DFT results

InAl5P3N3 (P3m1)
functional: DFT-r2SCAN
remark: without LO-TO splitting
highest phonon wavenumber at q = 0 (without LO–TO splitting): 750 cm-1

MgS2O6 (R3)
functional: rVV10
conduction-band effective mass: 0.77 m_0

BaCuSn3 (I4mm)
functional: r²SCAN+SOC
density of states N(E) averaged over approximately EF ± 0.2 eV: 0.242 states/eV per atom

Au2Ag2SnSb (R3m)
functional: DFT-HSE06
atomic volume: 22.9 Å³ per atom

PdGe (palladium monogermanide) (P2_13)
functional: DFT-PBEsol
lowest optical-branch frequency at the BZ center (negative for an imaginary mode): 65.00 cm-1

ordered CuGa0.5Al0.5 (C2/m)
functional: r²SCAN+SOC
heat of formation: -0.06 eV atom⁻¹

In2Al5As4Bi3 (R3m), [1-100] axis strained uniaxially by -0.8%
functional: DFT-r2SCAN
lowest optical-branch frequency at the BZ center (negative for an imaginary mode): 17.57 cm-1

CaAg4Au (R3m)
functional: DFT-PBEsol
polycrystalline longitudinal sound velocity: 3.744 km s⁻¹
polycrystalline transverse sound velocity: 1.808 km s⁻¹
ΘD (elastic): 226.0 K